Computed values

Within PBEsol, HfTi5Cr2N8 (I4/mmm) (remark: not the ground state) is found to have a mean atomic volume of 9.4 Å3/atom. Within SevenNet-0+D3(BJ) (machine-learned potential), MgSnN2 (P3m1) is found to have a mean atomic volume of 14.1 Å3/atom.